Computed values

Within hybrid DFT (HSE06), YIrP (P-62m) is found to have a computed bandgap energy of 0.00 eV. PbTe (P6₃/mmc, No. 194) was studied in TM, where its computed min. direct gap equals 0.217 eV. Experimentally, PbTe (rocksalt, Fm-3m) has a smallest direct gap of 0.32 eV (300 K, direct). Within AM05, Mn₃Pt₂ (P4/mmm, No. 123) (+2% uniaxial strain along [100], other dimensions held) (remark: not the ground state; doubtful) is found to have a magnetization M of 1.81 Bohr magnetons per atom. ZrPd2Sn (P63/mmc) was studied in DFT (LDA), where its computed bandgap energy equals 0.00 eV. B2 PdAl (Pm-3m) (-1.2% biaxial strain in the (001) plane) was studied in hybrid DFT (HSE06), where its computed bandgap energy equals 0.00 eV. Be3ZnTe4 (P-43m) was studied in PET-OMAD-S+D3(BJ) (machine-learned potential), where its ΔH_mix relative to ZnTe (F4̄3m) and BeTe (F4̄3m) equals 14.43 meV atom⁻¹. Within HISS, MgSc₂GeO₆ (R3, No. 146) is found to have a computed bandgap energy of 7.31 eV. wurtzite-derived Zn₂PN₃ (+2% biaxial strain in the (010) plane) was studied in DFT-PBEsol, where its strain energy equals 9.186 meV atom⁻¹ and its direction-averaged in-plane stress σip (positive for tension) equals 6.972 GPa. Within DFT-PBEsol, Sn4PbSe5 (I4/m) (at 8 GPa) is found to have a computed bandgap energy of 0.00 eV. Within r2SCAN+rVV10, Sb₂Se₂Te (R3̄m, No. 166) is found to have a softest optical mode frequency at q = 0 (negative if unstable) of 48.17 cm-1. Within r2SCAN+rVV10, Mg₃VO₄ (P2/c, No. 13) (-3.6% biaxial strain in the (100) plane) is found to have a maximum local spin moment of 2.192 μ_B, a strain energy of 30.85 meV atom⁻¹ and a direction-averaged in-plane stress σip (positive for tension) of -15.47 GPa. Within PET-MAD-S 1.6 (machine-learned potential), CuPt-ordered GaAlAs₂ is found to have a heat of formation of -0.53 eV atom⁻¹. Al₄N₃P (P3m1, No. 156) (at 6 GPa) was studied in r2SCAN+rVV10, where its D(E) averaged from about 0.2 eV below to about 0.2 eV above EF equals 0.036 states/eV per atom. Ca2Cu2AsSb (P-6m2) was studied in MS-PBEl, where its D(E) averaged from about 0.2 eV below to about 0.2 eV above EF equals 0.178 states/eV per atom. Zr3Ti3CoSe2 (P-62m) was studied in r2SCAN+rVV10, where its atomic volume equals 17.1 Å³ per atom. Within DFT-PBEsol, TiPd7 (Fm-3m) is found to have a D(E) averaged from about 0.2 eV below to about 0.2 eV above EF of 1.108 states/eV per atom, an arithmetic mean of the Voigt and Reuss shear moduli of 73.38 GPa, a Young's modulus E in the Hill approximation of 196.6 GPa, a C11 of 260.5 GPa, a C12 of 176.7 GPa and a C44 of 106.8 GPa. Within r2SCAN+rVV10, Zr5Si (R32) is found to have a D(E) averaged from about 0.2 eV below to about 0.2 eV above EF of 0.826 states/eV per atom. CaInO₆I (P312, No. 149) was studied in DFT (LDA), where its hole effective mass (harmonic mean over directions) equals 4.069 m₀. Within hybrid DFT (HSE06), CaYZn (I4mm, No. 107) is found to have a C13 of 22.11 GPa, a C33 of 61.63 GPa, a C44 of 29.03 GPa, a Poisson's ratio (Voigt–Reuss–Hill average) of 0.202, a longitudinal wave velocity of the polycrystalline aggregate of 4.389 km s⁻¹ and an isotropic aggregate VS of 2.681 km s⁻¹. Within SevenNet-0 (machine-learned potential), BaZrP₂O₈ (P3̄m1, No. 164) (remark: without LO-TO splitting) is found to have a maximum zone-center phonon frequency (no LO-TO splitting) of 1142 cm-1. Within DFT (r2SCAN), AlB2-type BaGa2 (P6/mmm) is found to have a ρph(300 K) in the ab plane of 67.05 μΩ cm, a phonon-limited electrical resistivity ρc at 300 K of 224.3 μΩ cm, an EPC constant λ of 0.524 and an electron MFP at 300 K of 3.698 nm. AlB2-type TiB₂ (P6/mmm, No. 191) was studied in PET-OMAD-S (machine-learned potential), where its C44 equals 238.8 GPa, its ω_max(Γ) of the simulation cell equals 886.1 cm-1, its Poisson's ratio (Voigt–Reuss–Hill average) equals 0.118, its longitudinal wave velocity of the polycrystalline aggregate equals 11.17 km s⁻¹, its isotropic aggregate VS equals 7.353 km s⁻¹ and its Debye temperature derived from elastic moduli equals 1180 K. In experiments on it, the C44 is 250 GPa (hexagonal, single crystal, 298 K), the Poisson's ratio is 0.11 (298 K), the longitudinal speed of sound is 10850 m/s (ceramic, ultrasonic), the transverse speed of sound is 7000 m/s (ceramic) and the Debye temperature is 807 K (calorimetric, low-temperature heat capacity). Within rMS-RPBEl, GePdNi₂Si₂ (P4mm, No. 99) is found to have an atomic volume of 13.4 Å³ per atom. Within OFR2, RhCu₄ (I4/m, No. 87) is found to have an atomic volume of 11.9 Å³ per atom. AgCuAl₂Te₄ (I4̄, No. 82) (+2% biaxial strain in the (100) plane) was studied in DFT (r2SCAN), where its strain energy equals 4.404 meV atom⁻¹ and its direction-averaged in-plane stress σip (positive for tension) equals 1.196 GPa. Within PET-OMAD-S+D3(BJ) (machine-learned potential), BaSrCaAs2 (Cmc21) (remark: doubtful: it relaxed to a cell whose proportions differ from the given one's by over 8%) is found to have an arithmetic mean of the Voigt and Reuss shear moduli of 20.72 GPa, a Young's modulus E in the Hill approximation of 52.10 GPa, a Poisson's ratio (Voigt–Reuss–Hill average) of 0.257, a longitudinal wave velocity of the polycrystalline aggregate of 3.736 km s⁻¹, an isotropic aggregate VS of 2.137 km s⁻¹ and a Debye temperature derived from elastic moduli of 226.6 K. Within PET-OMAD-S (machine-learned potential), SrCaAg₂Cu₂Si₄ (C222, No. 21) is found to have a heat of formation of -0.36 eV atom⁻¹. Within rev-vdW-DF2, Mg3CdSTe3 (R3m) is found to have a hole effective mass (harmonic mean over directions) of 0.328 m₀. MgSn3O4 (Pmm2) was studied in DFT (r2SCAN), where its hole effective mass (harmonic mean over directions) equals 0.585 m₀. Within SevenNet-l3i5 (machine-learned potential), Sr2AgMg (Amm2) (remark: without LO-TO splitting) is found to have a maximum zone-center phonon frequency (no LO-TO splitting) of 168 cm-1. Sr₂SSe (P4/mmm, No. 123) was studied in DD-RSH-CAM, where its computed bandgap energy equals 3.83 eV. Within PBEsol+DMFT, GeTiS₂Se₂ (P3m1, No. 156) is found to have a largest screened d-shell local moment in the paramagnetic phase of 0.019 μ_B, an instantaneous d-shell moment (maximum over sites) of 1.457 μ_B and a m*/m_band of 1.044.